[transition-state theory on HSE06-D3(BJ)//r2SCAN+rVV10] H-covered Si(001)-(2×1) with unrebonded SB step edges, apart from the reacting sites, reaction SiCl4(g) → SiCl3* + Cl* (dissociative adsorption) at two neighbouring atoms of a step's edge (bare Si and bare Si), slab model with a 4.73 nm² lateral cell (remark: r2SCAN+rVV10 missed its lab check on barriers; a spin crossing wasn't calculated): log10 of the rate of crossing the barrier in s⁻¹ (from the gas at 1 Torr, per free site, 400 °C) = -0.8, log10 of the rate of crossing the barrier in s⁻¹ (from the gas at 1 Torr, per free site, 600 °C) = -0.1, log10 of the rate of crossing the barrier in s⁻¹ (from the gas at 1 Torr, per free site, 800 °C) = 0.4, log10 of the rate of crossing the barrier in s⁻¹ (from the gas at 1 Torr, per free site, 1000 °C) = 0.8, log10 of the rate constant of crossing the barrier in s⁻¹ (from the adsorbed state, 400 °C) = 6.3, log10 of the rate constant of crossing the barrier in s⁻¹ (from the adsorbed state, 600 °C) = 7.7